DFT results

HSE06 run on Cu₂ZnSiS₃Se in Cm, no. 8, (010) surface, d_slab = 7.4 Å finished: electron affinity = 3.59 eV